| crystal | case | theory | remark | ΔE<sub>diss</sub>(0 K) [eV] |
|---|---|---|---|---|
| the gas-phase dissociation MoBr2(CO)⁺ → MoBr(CO)⁺ + Br | - | ωB97M-V//ωB97X-D3(BJ) | not checked against measurements | 2.71 |
| gas-phase dissociation TaF4(NHtBu)⁻ → TaF3(NHtBu) + F⁻ | - | ωB97M-V//ωB97X-D3(BJ) | not checked against measurements | 3.70 |
| MoF<sub>3</sub>(NH<sub>2</sub>)⁺ formation from gaseous MoF<sub>4</sub>(NH<sub>2</sub>)⁺ by neutral loss of F | - | ωB97M-V//ωB97X-D3(BJ) | not checked against measurements | 3.20 |
| fragmentation pathway [HfOCl]⁺ → HfO + [Cl]⁺ (gas phase) | - | ωB97M-V//ωB97X-D3(BJ) | not checked against measurements | 9.53 |
| the gas-phase dissociation CH2C≡CH⁻ → CHCCH + H⁻ | parent molecule: propargyl radical | ωB97M-V//ωB97X-D3(BJ) | not checked against measurements | 4.23 |
| the gas-phase dissociation SeH(tBu)⁻ (in loosely held pieces) → Se(tBu)⁻ + H | - | ωB97M-V//ωB97X-D3(BJ) | not checked against measurements; the ion is at best metastable | 1.19 |
| the gas-phase dissociation BOCl⁻ → BCl + O⁻ | - | ωB97M-V//ωB97X-D3(BJ) | not checked against measurements | 6.83 |
| gas-phase dissociation SiF2(OtBu)⁻ → SiF(OtBu) + F⁻ | - | ωB97M-V//ωB97X-D3(BJ) | not checked against measurements | 3.10 |
| gas-phase fragmentation of the WH<sub>2</sub>F<sub>2</sub>⁻ anion to H⁻ and neutral WHF<sub>2</sub> | - | ωB97M-V//ωB97X-D3(BJ) | not checked against measurements; a ground state's spin is unsure | 3.17 |
| gas-phase dissociation Ir(hfac)(CO)2⁻ → Ir(CO)2⁻ + hfac | hfac: hexafluoroacetylacetonato | ωB97M-V//ωB97X-D3(BJ) | not checked against measurements | 4.95 |
| gas-phase fragmentation of the TaH<sub>2</sub>Cl<sub>2</sub>⁻ anion to H⁻ and neutral TaHCl<sub>2</sub> | - | ωB97M-V//ωB97X-D3(BJ) | not checked against measurements | 3.68 |
| breakup of the free ZrF<sub>2</sub>(NH<sub>2</sub>)⁻ ion into separated ZrF<sub>2</sub> and NH<sub>2</sub>⁻ fragments | - | ωB97M-V//ωB97X-D3(BJ) | not checked against measurements; a ground state's spin is unsure | 4.56 |
| fragmentation pathway [GeFCl<sub>2</sub>]⁺ → GeFCl + [Cl]⁺ (gas phase) | - | ωB97M-V//ωB97X-D3(BJ) | not checked against measurements | 5.84 |
| gas-phase dissociation GeMe3(OH)⁺ → GeMe3 + OH⁺ | - | ωB97M-V//ωB97X-D3(BJ) | not checked against measurements | 8.37 |
| gas-phase dissociation WO2(OEt)2⁺ → WO2(OEt) + OEt⁺ (rearranged) | - | ωB97M-V//ωB97X-D3(BJ) | not checked against measurements | 0.96 |
| W(NH<sub>2</sub>)<sub>2</sub>⁺ formation from gaseous WO(NH<sub>2</sub>)<sub>2</sub>⁺ by neutral loss of O | - | ωB97M-V//ωB97X-D3(BJ) | not checked against measurements | 7.30 |
| gas-phase dissociation Zr(NCO)(OMe)3⁻ → Zr(OMe)3 + NCO⁻ | - | ωB97M-V//ωB97X-D3(BJ) | not checked against measurements | 1.79 |
| the gas-phase dissociation RuH2⁺ (rearranged) → RuH⁺ + H | - | ωB97M-V//ωB97X-D3(BJ) | not checked against measurements; a ground state's spin is unsure | 3.53 |
| HfCl<sub>2</sub>(OH)⁺ formation via neutral loss of OH from HfCl<sub>2</sub>(OH)<sub>2</sub>⁺ in the gas phase | - | ωB97M-V//ωB97X-D3(BJ) | not checked against measurements | 2.40 |
| the gas-phase dissociation RhCp(CO)(SMe2)⁺ → RhCp(SMe2) + CO⁺ | - | ωB97M-V//ωB97X-D3(BJ) | not checked against measurements; a ground state's spin is unsure | 10.05 |
| gas-phase dissociation Ti(NMe2)2⁻ → Ti(NMe2) + NMe2⁻ | - | ωB97M-V//ωB97X-D3(BJ) | not checked against measurements; a ground state's spin is unsure | 3.38 |
| the gas-phase dissociation Ta(NtBu)(NEt2)3⁻ → Ta(NtBu)(NEt2)2⁻ + NEt2 | - | ωB97M-V//ωB97X-D3(BJ) | not checked against measurements; the ion is at best metastable | 3.18 |
| gas-phase dissociation InCl3(OMe2)⁺ → InCl2(OMe2) + Cl⁺ | - | ωB97M-V//ωB97X-D3(BJ) | not checked against measurements | 6.86 |
| gas-phase dissociation Ru(allyl)Br(CO)⁻ → Ru(allyl)(CO) + Br⁻ | - | ωB97M-V//ωB97X-D3(BJ) | not checked against measurements | 1.89 |
| the gas-phase dissociation AlH(NH2)2⁺ → Al(NH2)2 + H⁺ | - | ωB97M-V//ωB97X-D3(BJ) | not checked against measurements | 8.08 |
| gas-phase dissociation IrCp(CO)(NH3)⁺ → IrCp(CO)⁺ + NH3 | - | ωB97M-V//ωB97X-D3(BJ) | not checked against measurements | 2.39 |
| SiF<sub>2</sub>⁻ + SH dissociation channel of gas-phase SiF<sub>2</sub>(SH)⁻ | - | ωB97M-V//ωB97X-D3(BJ) | not checked against measurements | 3.84 |
| gas-phase dissociation GeCl2(NMe3)⁻ (in loosely held pieces) → GeCl(NMe3)⁻ (as loosely held pieces) + Cl | - | ωB97M-V//ωB97X-D3(BJ) | not checked against measurements | 4.28 |
| BBr<sub>2</sub>⁺ formation from gaseous BClBr<sub>2</sub>⁺ by neutral loss of Cl | - | ωB97M-V//ωB97X-D3(BJ) | not checked against measurements | 1.71 |
| gas-phase dissociation Mo(NtBu)2⁺ → Mo(NtBu) + NtBu⁺ (rearranged) | - | ωB97M-V//ωB97X-D3(BJ) | not checked against measurements; a ground state's spin is unsure | 4.30 |
| gas-phase reaction MnO(OH)⁻ → Mn(OH)⁻ + O | - | ωB97M-V//ωB97X-D3(BJ) | not checked against measurements | 4.99 |
| the gas-phase dissociation Ta(tBu)Cl4⁺ → Ta(tBu)Cl3⁺ (rearranged) + Cl | - | ωB97M-V//ωB97X-D3(BJ) | not checked against measurements | 1.99 |